r2SCAN+rVV10 predicts that a Pca2_1 HfO$_{2}$ (001) slab in vacuum (4 cation layers) (polar axis: c, supercell: 1×2, negative-to-positive face transfer: 1 O²⁻ per 52 Å²) (remark: not checked against measurements; it may have no barrier to the lower form; only metastable) has a film-center polar displacement along the bulk polar direction divided by the bulk polar displacement of 115 %, an in-plane cation–anion polar displacement magnitude δ$_{∥}$ at the film center of 0.025 Å and a polar displacement Δz (cation minus anion) in the central layers of the slab, toward the positive surface of 0.330 Å.